| Compound | Space group | System | Theory | Remark | Result |
|---|---|---|---|---|---|
| α-cristobalite SiO2(101) with 4.9 single silanols per nm² | - | surface O atom (bonded to H and Si, and to Hf of the adsorbate; level with the adsorbate-free surface's top heavy atom) beside intact adsorbed Hf(OiPr)4, coverage 0.61 per nm² | HSE06 ΔSCF on r2SCAN+rVV10 geometries | its lab check passed, but had no case like this; at best metastable, as a reacted form is lower | binding energy Eb of the oxygen 1s level with respect to the vacuum level of the surface without adsorbates (calibrated to one measured line) 538.85 eV; XPS chemical shift of O 1s from the substrate component 0.90 eV |
| InGaZnO₄ (amorphous, low density, 4.75 g/cm³) | - | Ga atom (with a share of the trapped electrons; neighbours O at 1.82, 1.85 and 1.87 Å; nearest metal In at 2.62 Å; 1.87 Å from the defect) at an O vacancy (charge 0; the missing O was bonded to 2 In and 1 Ga; nearest metals Ga at 1.9 Å, In at 1.9 Å, In at 2.4 Å, Zn at 3.3 Å and Zn at 3.4 Å) | LAK ΔSCF on r2SCAN geometries | not checked against measurements; a learned potential made the glass; the structure isn't a minimum in HSE06 | Ga 2p XPS binding energy shift vs. the mean over Ga atoms in the defect-free film -0.68 eV |
| tantalum metal | Im3̄m | N interstitial | RPBE + defect scattering theory | - | dρ_0/dc (c → 0) 4.59 μΩ cm per at.% |
| metal-ferroelectric-metal stack of (111)-oriented Pca2_1 ZrO₂ and Mo(111) electrodes at zero bias | - | 6-cation-plane slab, molybdenum in the bcc structure strained in plane to fit the ferroelectric, abrupt interfaces, no domain walls, polarization taken relative to the cubic CaF2-type phase | r2SCAN+rVV10 | not checked against measurements; the electrode is strained by up to 6.8% | out-of-plane polarisation at the film centre normalised to the bulk value 119 % |
| β-Ga₂O₃ (C2/m) with 4.17% Ti occupancy of the Ga sublattice (N_Ti = 1.6×10²¹ cm⁻³) | - | neutral dopants periodically arranged on Cs sites with 6-fold oxygen coordination, undoped lattice constants from r2SCAN, SOC omitted | HSE06 on r2SCAN geometries | not checked against measurements | mean energy of the majority-spin Ti d level in the conduction band (above the valence band edge) 6.36 eV; bottom of the majority-spin Ti d level in the conduction band (above the valence band edge) 6.15 eV; top of the majority-spin Ti d level in the conduction band (above the valence band edge) 6.67 eV; filling of the majority-spin Ti d level in the conduction band 0.0 %; share on Ti of the majority-spin Ti d level in the conduction band 73 % |
| diamond (carbon) | - | Pd interstitial | r2SCAN with HSE06 band edges | a lower state may be missing; a further charge may be stable | highest stable charge q 2 e; lowest stable charge state -2 e |
| zincblende Al₀.₇₅Sc₀.₂₅N with 2.08% La cation substitution | - | unstressed, disorder represented by a single Al₃₅Sc₁₂LaN₄₈ quasirandom cell | r2SCAN+rVV10 | not checked against measurements | energy relative to the wurtzite phase 109.6 meV per formula unit |
| Hf₀.₅Zr₀.₅O₂:Be (Pca2₁, 6.25% cation-site substitution, 3.12% of O sites vacant for charge balance) | - | σ = 0, Hf₁₅Zr₁₅Be₂O₆₂ SQS (one configuration), monodomain, direction 1 = longest axis, direction 3 = +P defined from the fluorite structure | DFT-PBEsol | not checked against measurements | piezoelectric stress coefficient e33 -0.58 C/m²; piezoelectric stress coefficient e31 -0.81 C/m²; piezoelectric stress coefficient e32 -0.93 C/m²; piezoelectric stress coefficient e15 0.02 C/m²; piezoelectric stress coefficient e24 0.79 C/m² |
| elementary step CCO* → C2* + O* on O-covered Mo(110) with 10.7 preadsorbed O atoms per nm² | - | simulation cell of 1.12 nm² in the surface plane | RPBE//rev-vdW-DF2 | the layer rearranges into a higher form than its reference, and a lower one may exist; the layer has a lower arrangement that the search missed; the barrier may be too high, as the path starts above the reactants' lowest state | activation energy of the reverse reaction from the separately adsorbed products 2.23 eV |
| pristine (100) surface of TiN | - | TiCl4 adsorbed on a full inhibitor layer of aniline (bound by aniline → C6H6N* + ½ H2; 4.5 per nm²), less one molecule per cell,, 10 Pa gas pressure, 1.78 nm² cell | transition-state theory on rev-vdW-DF2//r2SCAN+rVV10 | not checked against measurements; with estimated vibrations | log10 of the fractional coverage of physisorbed or chemisorbed intact molecules in equilibrium with the gas at 250 °C, not counting reactions 0.0 |
| gas-phase reaction YCl3(thf) → YCl3 + THF | - | thf: tetrahydrofuran | a collision-limit estimate on PBE0-D3(BJ) | not checked against measurements | upper-bound log10 k(p→∞) at 200 °C, with k in s⁻¹ 1.4; upper-bound log10 k(p→∞) at 300 °C, with k in s⁻¹ 4.2; upper-bound log10 k(p→∞) at 400 °C, with k in s⁻¹ 6.2 |
| third transition state in the aqueous cleavage of the Si-O bond of SiF3-OGe(OH)3 (a cluster model of SiGe's oxide) by HF with H3O⁺ | - | 3 further explicit waters, etchant at 1 mol/L, its parts already together, associative path; at this point: H transfer | ωB97M-V/SMD//B3LYP-D4 | - | WBI(Si–O_leaving) 0.47; intrinsic atomic orbital (IAO) charge on the Si center 2.00 e; IAO charge on the leaving O -0.86 e |
| gas-phase dissociative electron attachment e⁻ + BH2(SMe) → BH2⁻ + SMe | - | - | r2SCAN-D4//ωB97X-D3(BJ) | not checked against measurements; a ground state's spin is unsure | thermochemical threshold at 0 K 4.14 eV |
| unimolecular decomposition SnBrI₂⁻ → Br + SnI₂⁻ in vacuum | - | - | ωB97M-V//ωB97X-D3(BJ) | not checked against measurements | energy of dissociation at 0 K 3.54 eV |
| gas-phase dissociative ionization e⁻ + GaH3(NHMe2) → GaH2(NHMe2) + H⁺ + 2 e⁻ | - | - | PBE0-D3(BJ)//ωB97X-D3(BJ) | not checked against measurements | thermochemical threshold at 0 K 17.05 eV |
| an isolated pair of neutral Cu and Sb atoms | - | lowest electronic state found, head-on collision, by centre-of-mass energy | scalar-relativistic Hartree-Fock | not checked against measurements | minimum interatomic separation R_min in a collision at 1 eV 2.065 Å; minimum interatomic separation R_min in a collision at 3 eV 1.890 Å; minimum interatomic separation R_min in a collision at 10 eV 1.632 Å; minimum interatomic separation R_min in a collision at 30 eV 1.377 Å; minimum interatomic separation R_min in a collision at 100 eV 1.106 Å; minimum interatomic separation R_min in a collision at 300 eV 0.875 Å |